## W6Fe7 (space group R-3m)
PBEsol+SOC results
remark: doubtful
magnetic moment: 0.3 μB per atom